Simulation summary

CaP2Si in #15 / r2SCAN + SOC / valence spin splitting: 0.00 meV / valence spin splitting coefficient α: 0.00 eV Å / conduction spin splitting: 0.00 meV / conduction spin splitting coefficient α: 0.00 eV Å
O6TeW in #14 / r2SCAN + SOC / valence spin splitting: 0.00 meV / valence spin splitting coefficient α: 0.00 eV Å / conduction spin splitting: 0.00 meV / conduction spin splitting coefficient α: 0.00 eV Å
C11H8F7N2O3PS in #7 / r2SCAN + SOC / valence spin splitting: 0.00 meV / conduction spin splitting: 0.00 meV
BaCdF7Sc in #63 / r2SCAN + SOC / valence spin splitting: 0.00 meV / valence spin splitting coefficient α: 0.00 eV Å / conduction spin splitting: 0.00 meV / conduction spin splitting coefficient α: 0.00 eV Å
NaPF6·H2O in Pnna / r2SCAN + SOC / valence spin splitting: 0.00 meV / valence spin splitting coefficient α: 0.00 eV Å / conduction spin splitting: 0.00 meV / conduction spin splitting coefficient α: 0.00 eV Å
La3O24Y13 in #1 / r2SCAN + SOC / valence spin splitting: 21 meV / conduction spin splitting: 0.00 meV
AgCoH6Na2 in #164 / r2SCAN + SOC / valence spin splitting: 0.00 meV / valence spin splitting coefficient α: 0.00 eV Å / conduction spin splitting: 0.00 meV / conduction spin splitting coefficient α: 0.00 eV Å
K3S6Th2Tl in #12 / r2SCAN + SOC / valence spin splitting: 0.00 meV / valence spin splitting coefficient α: 0.00 eV Å / conduction spin splitting: 0.00 meV / conduction spin splitting coefficient α: 0.00 eV Å